Q: What does optPBE-vdW give for Se_{Sb} (site 1 of 3) in Ga₇As₄Sb₃ [P1, #1] (1 out of 6)?
A: The calculated HOMO-LUMO gap is 0.000 eV.

Task: estimate the HSE result for Bi substituting for Te (next to 2 Na and 3 Zr) in NaCuZrTe3 [Pnma] (1 in 24).
Answer: calculated HOMO-LUMO gap 0.000 eV

Q: What does AM05 give for neutral Va_{Cd} (site 1 of 2) in CdO [Pmmn, #59] (calculated in a cell of 24 atoms)?
A: The calculated HOMO-LUMO gap is 0.000 eV.

Task: estimate the GGA-PBEsol result for Zn_{Fe} in Cs₄Fe₂O₅ [C2/c, #15] (1 out of 8) (remark: not the ground state).
Answer: calculated HOMO-LUMO gap 0.193 eV

Q: What does r²SCAN give for Pb_{Ga} (site 2 of 2) in GaAlB₂N₄ [P3m1, #156] (25% Pb-doped)?
A: The calculated HOMO-LUMO gap is 0.000 eV.

Task: estimate the LDA result for Fe_{Se} (site 1 of 2) in ε-InSe (25% Fe-doped) (remark: doubtful: the moment doesn't fit the electron count, so bands are partly filled on this k-mesh).
Answer: calculated HOMO-LUMO gap 0.000 eV

Q: What does HSE12s give for Te substituting for Se (3-fold site) in TiSe5 [Cmcm] (10% Te) (remark: doubtful: the k-points may have missed a band edge, or a crossing of bands)?
A: The calculated HOMO-LUMO gap is 0.097 eV.

Q: What does r2SCAN+D4 give for a neutral In interstitial in InGa3Se4Te2 [Cm] (30-atom cell)?
A: The calculated HOMO-LUMO gap is 0.000 eV.

Task: estimate the LDA result for neutral Va_{N} (site 4 of 6) in GaAl₅N₆ [P3m1, #156] (calculated in a cell of 48 atoms).
Answer: calculated HOMO-LUMO gap 0.000 eV

Q: What does AM05 give for Cd_{Zn} in chalcopyrite ZnSnAs₂ (1 out of 8)?
A: The calculated HOMO-LUMO gap is 0.022 eV.

Q: What does PBEsol+D3(BJ) give for neutral Bᵢ in Ga₂AlB₃As₆ [Cm, #8] (calculated in a cell of 48 atoms) (remark: doubtful: the moment doesn't fit the electron count, so bands are partly filled on this k-mesh)?
A: The calculated HOMO-LUMO gap is 0.000 eV.

Q: What does HSE give for LiSbS [P2₁/m, #11]?
A: The calculated HOMO-LUMO gap is 0.000 eV.

Task: estimate the PBE0 result for Ni_{V} in VNbO₄ [C2/c, #15] (1 out of 4).
Answer: calculated HOMO-LUMO gap 1.720 eV, net spin magnetization integrated over the cell 7 μB and maximum site-projected spin moment 1.726 μB

Q: What does r²SCAN give for Ge substituting for P (site 4 of 5) in In4Al2NP5 [Pm] (1 in 10) (remark: doubtful: the moment doesn't fit the electron count, so bands are partly filled on this k-mesh)?
A: The calculated HOMO-LUMO gap is 0.000 eV.

Task: estimate the LDA result for neutral Va_{P} (next to 2 Al and 2 Ga) in Ga₄Al₂N₃P₃ [P2, #3] (calculated in a cell of 24 atoms).
Answer: calculated HOMO-LUMO gap 0.000 eV

Task: estimate the HISS result for O substituting for F in FrRhF6 [R-3] (1 in 18).
Answer: calculated HOMO-LUMO gap 2.662 eV, net spin magnetization integrated over the cell 1 μB and maximum site-projected spin moment 1.292 μB

Q: What does HSE give for InSbSe₂ [R3̄m, #166]?
A: The calculated HOMO-LUMO gap is 0.000 eV.

Task: estimate the HSE result for Sb_{Mo} in β-MoSi₂ (1 out of 9).
Answer: calculated HOMO-LUMO gap 0.000 eV

Task: estimate the LDA result for neutral Va_{Sn} (next to 2 Si and 2 Sn) in Sn₃Ge₈Si [Pmm2, #25] (calculated in a cell of 24 atoms).
Answer: calculated HOMO-LUMO gap 0.000 eV

Task: estimate the HSE result for Ti substituting for Nb (site 3 of 5) in Nb2AsP [C2] (1 in 16) (remark: doubtful).
Answer: calculated HOMO-LUMO gap 0.000 eV

Q: What does HSE give for N_{O} in Cs₂UO₂Cl₄ [C2/m, #12] (12.5% N-doped)?
A: The calculated HOMO-LUMO gap is 2.094 eV, the net spin magnetization integrated over the cell is 1 μB and the maximum site-projected spin moment is 0.588 μB.

Q: What does HSE give for neutral Va_{Cd} (site 6 of 7) in Cd₇SnS₂Se₆ [Cm, #8] (calculated in a cell of 32 atoms)?
A: The calculated HOMO-LUMO gap is 0.000 eV.

Q: What does GGA-PBEsol give for Rh_{Ta} in Ta₃Al₂C [P4₁32, #213] (1 out of 12)?
A: The calculated HOMO-LUMO gap is 0.000 eV.

Task: estimate the GGA-PBEsol result for Ni substituting for Pd in BaCa3Pd [I4mm] (1 in 5).
Answer: calculated HOMO-LUMO gap 0.000 eV

Q: What does LAK give for a neutral In interstitial in InB4PSb4 [I-4] (30-atom cell)?
A: The calculated HOMO-LUMO gap is 0.000 eV.

Task: estimate the GGA-PBEsol result for Se substituting for Ge in zinc-blende SiGe [F-43m] (1 in 27).
Answer: calculated HOMO-LUMO gap 0.000 eV

Q: What does HSE give for B_{C} in Nb₃Al₂C [P4₁32, #213] (1 out of 4)?
A: The calculated HOMO-LUMO gap is 0.000 eV.

Task: estimate the rVV10 result for Si_{Ga} in In₂Ga₂AlSb₅ [I4̄m2, #119] (1 out of 6).
Answer: calculated HOMO-LUMO gap 0.000 eV

Task: estimate the N12 result for Sn substituting for Nb (site 1 of 2) in Ta3Nb2V2N7 [P3m1] (25% Sn).
Answer: calculated HOMO-LUMO gap 0.000 eV

Task: estimate the optB88-vdW result for P substituting for N (site 7 of 8) in YScN2 [Pmm2] (1 in 16).
Answer: calculated HOMO-LUMO gap 0.172 eV

Task: estimate the SOGGA result for CdHgSeTe [Cm, #8].
Answer: calculated HOMO-LUMO gap 0.021 eV

Task: estimate the GGA-PBEsol result for a neutral P-on-As antisite (next to 3 Ga and 1 In) in In3Ga2P2As3 [Cm] (30-atom cell).
Answer: calculated HOMO-LUMO gap 0.192 eV